clean (0001) surface of ruthenium, reaction Hf(NMe2)4 → Hf(NMe2)3* + NMe2* (Hf(NMe2)4 = tetrakis(dimethylamido)hafnium) at a full inhibitor layer of trimethylamine (bound by NMe3 → C3H8N* + ½ H2; 3.2 per nm²), less one molecule per cell,, 1.57 nm² cell, gas at 10 Pa by transition-state theory on rev-vdW-DF2//r2SCAN+rVV10 (remark: not checked against measurements; from a constrained structure, not a true saddle; the inhibitors move aside, over an unknown barrier; the product can fall back, so it assumes a further step that takes 1 s; with estimated vibrations) -> lg(r_net / s⁻¹) per site, competing pathways excluded, T = 150 °C -15.7, lg(r_net / s⁻¹) per site, competing pathways excluded, T = 250 °C -16.5, lg(r_net / s⁻¹) per site, competing pathways excluded, T = 350 °C -17.0
amorphous Al2O3 with 7.2 OH per nm², reaction [C5H7O2]* + MoCp2H2 → H* + [C5H7O2]MoH(C5H5)2 (MoCp2H2 = bis(cyclopentadienyl)dihydridomolybdenum) at a full inhibitor layer of acetylacetone (enol) (bound by Hacac + OH* → C5H7O2* + H2O; 3.6 per nm²), 1.11 nm² cell, gas at 10 Pa by transition-state theory on HSE06-D3(BJ)//r2SCAN+rVV10 (remark: not checked against measurements; from a constrained structure, not a true saddle; one patch of a glass that a learned potential made; the final products' energy is unknown; the slab has a lower form; with estimated vibrations) -> lg(r_net / s⁻¹) per site, competing pathways excluded, T = 150 °C -100.4, lg(r_net / s⁻¹) per site, competing pathways excluded, T = 250 °C -81.4, lg(r_net / s⁻¹) per site, competing pathways excluded, T = 350 °C -68.4
a-Si₃N₄ with 4.3 NH₂/nm² and 4.3 NH/nm², reaction Mo(CO)6 → Mo(CO)5* + CO at a full inhibitor layer of butylamine (bound by BuNH2 → C4H11N*; 1.7 per nm²), less one molecule per cell,, 1.16 nm² cell, gas at 10 Pa by transition-state theory on ωB97M-V//r2SCAN+rVV10 (remark: not checked against measurements; its edge-sharing tetrahedra may be unusually reactive; one patch of a glass that a learned potential made; the slab has a lower form; with estimated vibrations) -> lg(r_net / s⁻¹) per site, competing pathways excluded, T = 150 °C -7.1, lg(r_net / s⁻¹) per site, competing pathways excluded, T = 250 °C -5.8, lg(r_net / s⁻¹) per site, competing pathways excluded, T = 350 °C -4.9
amorphous HfO2 with 6.7 OH per nm², reaction AlMe2(OiPr) → AlMe(OiPr)* + Me* (AlMe2(OiPr) = isopropoxodimethylaluminium), 1.19 nm² cell, gas at 10 Pa by transition-state theory on HSE06-D3(BJ)//r2SCAN+rVV10 (remark: r2SCAN+rVV10 missed its lab check on sticking probabilities; includes a rearrangement of the surface; one patch of a glass that a learned potential made; the product can fall back, so it assumes a further step that takes 1 s; with estimated vibrations) -> lg(r_net / s⁻¹) per site, competing pathways excluded, T = 150 °C -5.2, lg(r_net / s⁻¹) per site, competing pathways excluded, T = 250 °C -4.2, lg(r_net / s⁻¹) per site, competing pathways excluded, T = 350 °C -3.6, lg(r_net / s⁻¹) per site, competing pathways excluded, T = 450 °C -3.1